DFT results

Formula	Space group	Functional	Directionally averaged electron mobility at 300 K [cm2/V·s]	Basal-plane component of the electron mobility tensor at 300 K [cm2/V·s]	Electron mobility along the c axis at 300 K [cm2/V·s]	Directionally averaged hole mobility at 300 K [cm2/V·s]	Hole mobility perpendicular to the c axis at 300 K [cm2/V·s]	μ_h (∥ c, 300 K) [cm2/V·s]
KYSTe	R3m	PBEsol on HSE06 bands+SOC	20.65	26.36	9.234	26.18	38.89	0.780